Q: What does band alignment (HSE06, as a correction to r2SCAN+rVV10) give for the (010) facet of GaVI₂Cl [Cmcm] (against: Si)?
A: The HSE06 conduction band offset at the most stable surface relative to Si is 1.98 eV, the HSE06 valence band offset Ev(Si) − Ev(material) for the most stable surface is -0.37 eV and the HSE06 limiting injection barrier from Si is -0.37 eV.

Task: estimate the band alignment (HSE06, as a correction to r2SCAN+rVV10) result for the (0001) facet of Rb₃K(TeO₃)₂ [P3̄] (against: Si) (remark: about 0.4 eV less on a face of like energy).
Answer: HSE06 conduction band offset at the most stable surface relative to Si 4.39 eV